Calculated properties

Task: estimate the HSE03 result for Ca4O3F2 (C2/m, No. 12).
Answer: electron effective mass m* 0.53 m_e

Task: estimate the LDA result for Rb2YScS4 (P-3m1, No. 164).
Answer: electron effective mass m* 0.72 m_e

Q: What does sX-LDA give for Mg4Ga2BiSbN8 (Pm, No. 6)?
A: The electron effective mass m* is 0.16 m_e.

Q: What does HSE06+D3(BJ) give for InGa3TeSe2S (Pm)?
A: The electron effective mass m* is 0.19 m_e.

Task: estimate the PBEsol result for ScTaO4 (scandium tantalate) (Cmmm, No. 65) (remark: doubtful).
Answer: electron effective mass m* 0.82 m_e

Task: estimate the LDA result for SrCrMn2F8 (Cmmm) (remark: not the ground state; doubtful).
Answer: electron effective mass m* 5.40 m_e

Q: What does r2SCAN give for MgAg2I4 (I-42m, No. 121)?
A: The electron effective mass m* is 0.27 m_e.

Q: What does MVS give for Pb7Se6Te (C2/m, No. 12)?
A: The electron effective mass m* is 0.18 m_e.

Task: estimate the HSEsol result for Zn2GaPN4 (I-4, No. 82).
Answer: electron effective mass m* 0.31 m_e

Task: estimate the AM05 result for Pb2SiGeO6 (Fm-3m).
Answer: electron effective mass m* 0.23 m_e

Q: What does EV93 give for InAl5As6 (C2, No. 5) (remark: doubtful)?
A: The electron effective mass m* is 0.36 m_e.

Task: estimate the r2SCAN+SOC result for Cs2SnZn2Te4 (C2/m, No. 12) (remark: doubtful).
Answer: electron effective mass m* 0.35 m_e

Q: What does MS-B86bl give for Si4PN3 (C2/m, No. 12) (remark: doubtful: the gap is so narrow that the bands may be inverted)?
A: The electron effective mass m* is 0.39 m_e.

Q: What does LDA give for SrH2S2 (P-3m1, No. 164) (remark: doubtful)?
A: The electron effective mass m* is 0.35 m_e.

Task: estimate the LDA result for Ga2Al5N7 (C2/m, No. 12).
Answer: electron effective mass m* 0.40 m_e

Q: What does PBEsol give for BeCd3Te2Se2 (Cmm2, No. 35)?
A: The electron effective mass m* is 0.10 m_e.

Task: estimate the rVV10 result for Al3B5N5P3 (Cm).
Answer: electron effective mass m* 0.97 m_e

Q: What does r2SCAN give for V2FeNiSn2 (I-42d, No. 122)?
A: The electron effective mass m* is 1.36 m_e.

Task: estimate the HSE06+D3(BJ) result for a sheet of Ga2TeSe (C2/m) (1 layer).
Answer: electron effective mass m* 0.19 m_e

Q: What does vdW-DF give for K2MnI5 (I4mm, No. 107) (remark: doubtful)?
A: The electron effective mass m* is 1.28 m_e.

Task: estimate the PBEsol result for Nb2O5 (niobium pentoxide) (Pbam, No. 55) (remark: doubtful).
Answer: electron effective mass m* 0.72 m_e
When Nb2O5 (α) is measured, the electron mass is 4 m_e (oxygen-deficient, n-type, Seebeck effect).

Q: What does BEEF-vdW give for Cs3Rb2AuBi2 (R-3m, No. 166)?
A: The electron effective mass m* is 0.13 m_e.

Q: What does LDA give for AgGaOS (P21/c, No. 14)?
A: The electron effective mass m* is 0.34 m_e.

Task: estimate the PBEsol result for Mg4HgPbSe4Te2 (Cm, No. 8) (remark: doubtful).
Answer: electron effective mass m* 0.21 m_e